Simulation summary

amorphous In-Ga-Zn oxide (In:Ga:Zn = 4:1:1), O atom (bonded to 2 In and 1 Ga; 3.58 Å from the defect) at interstitial H (charge -1; as a hydroxyl; nearest metals Zn at 2.2 Å, In at 2.4 Å, In at 2.6 Å, Ga at 2.7 Å and Zn at 3.2 Å)
functional: LAK on r2SCAN geometries
remark: such values missed their lab check; a learned potential made the glass; the structure isn't a minimum in HSE06; metals trap two of the electrons, and in HSE06 such forms are almost never as stable as charge +1; includes a lasting rearrangement of the glass
¹⁷O QCC (C_Q): 3.96 MHz